Crystal  Space group  Theory  Result
ordered Cd$_{0.125}$Zn$_{0.875}$  Fm$\bar{3}$m  DFT (PBEsol)  lowest optical phonon at the zone centre (negative if imaginary) 65.34 cm⁻¹
HfPtSSe$_3$  Cm  PET-OMAD-S+D3(BJ) (machine-learned potential)  lowest optical phonon at the zone centre (negative if imaginary) 73.62 cm⁻¹
La$_2$Y$_3$ScO$_9$  P3m1  SevenNet-0+D3(BJ) (machine-learned potential)  lowest optical phonon at the zone centre (negative if imaginary) 44.29 cm⁻¹
Pb$_2$MgSn$_2$Se$_5$  R$\bar{3}$m  PET-OMat-S (machine-learned potential)  lowest optical phonon at the zone centre (negative if imaginary) 32.31 cm⁻¹
PdNi$_2$Al  P4/mmm  DFT (PBEsol)  lowest optical phonon at the zone centre (negative if imaginary) 154.2 cm⁻¹
SnH$_3$BrClF  Pnma  HSE06+D3(BJ)  lowest optical phonon at the zone centre (negative if imaginary) 12.76 cm⁻¹
Sc2SbTe  Pmmn  DFT (PBEsol)  lowest optical phonon at the zone centre (negative if imaginary) 65.63 cm⁻¹
Rb$_2$KNF$_6$  Fm$\bar{3}$m  DFT (LDA)  lowest optical phonon at the zone centre (negative if imaginary) 44.26 cm⁻¹; mean electronic relative permittivity 2.869; long-wavelength refractive index (mean over directions) 1.694; birefringence (extraordinary less ordinary index) 0.000
BaSrAs$_2$O$_6$  Cm  MACE-MPA-0 (machine-learned potential)  lowest optical phonon at the zone centre (negative if imaginary) -113.0 cm⁻¹
Al5GaN5As  P1  PET-OMAD-S+D3(BJ) (machine-learned potential)  lowest optical phonon at the zone centre (negative if imaginary) 150.6 cm⁻¹
FeCo$_4$Sn$_5$  P4/mmm  SevenNet-l3i5 (machine-learned potential)  lowest optical phonon at the zone centre (negative if imaginary) 39.24 cm⁻¹
Sc$_2$Zn  I4/mmm  PET-OMat-S (machine-learned potential)  lowest optical phonon at the zone centre (negative if imaginary) 144.9 cm⁻¹
Sc$_3$Ni$_2$Cd  P4/mmm  HSEsol  lowest optical phonon at the zone centre (negative if imaginary) 81.44 cm⁻¹
Ca$_2$TaPbO$_6$  R3  MACE-MPA-0 (machine-learned potential)  lowest optical phonon at the zone centre (negative if imaginary) 101.3 cm⁻¹
V$_5$CuSi$_2$  P$\bar{4}$m2  PET-OMat-S (machine-learned potential)  lowest optical phonon at the zone centre (negative if imaginary) 109.0 cm⁻¹
Co$_2$Ti$_3$Al$_3$  P4/mmm  DFT (r2SCAN)  lowest optical phonon at the zone centre (negative if imaginary) 98.34 cm⁻¹
Ni$_2$AuCuSn$_4$  P$\bar{3}$m1  DFT (PBEsol)  lowest optical phonon at the zone centre (negative if imaginary) 68.35 cm⁻¹
Rb$_2$MgHgF$_6$  Fm$\bar{3}$m  DFT (PBEsol)  lowest optical phonon at the zone centre (negative if imaginary) 28.34 cm⁻¹
SrO6Br2  C2/c  SevenNet-0 (machine-learned potential)  lowest optical phonon at the zone centre (negative if imaginary) 29.64 cm⁻¹
Sc2ZnSnN4  Pm  PET-OMAD-S (machine-learned potential)  lowest optical phonon at the zone centre (negative if imaginary) 100.2 cm⁻¹
LaAg$_3$Sb$_2$  P$\bar{3}$m1  DFT (PBEsol)  lowest optical phonon at the zone centre (negative if imaginary) 62.20 cm⁻¹
Al2TaC2  C2/c  DFT (PBEsol)  lowest optical phonon at the zone centre (negative if imaginary) 103.2 cm⁻¹
RhCo$_2$Cu$_2$Al  Imm2  PET-OMat-S (machine-learned potential)  lowest optical phonon at the zone centre (negative if imaginary) -118.8 cm⁻¹
MgCrIn$_4$Se$_8$  R3m  PET-OMat-S (machine-learned potential)  lowest optical phonon at the zone centre (negative if imaginary) 35.55 cm⁻¹